O2 on (0001)-oriented rhenium with an oxygen adlayer of 1/4 monolayer | BEEF-vdW (Quantum ESPRESSO, free layers: 2, k points: 12, layers: 4) (remark: may be unconverged) | electron work function prior to the arrival of O2 5.36 eV